Calculated properties

We ran r2SCAN on interstitial Zn (Zn(i)) in SrNb4O6 (space group P4/mmm) (remark: with one Nb atom pushed out of its site, with the framework broken) and found that its binding energy of a single interstitial Zn atom is -3.82 eV. When interstitial Zn (Zn(i)) in Zr3NbC4 (space group R-3m) is calculated with r2SCAN, the binding energy of a single interstitial Zn atom is -4.87 eV, the single-Zn insertion potential is -2.43 V, the V(host + one Zn atom) − V(host) is 20.0 Å³ and the difference in total cell magnetic moment (with minus without one interstitial Zn atom) is 0.00 μB.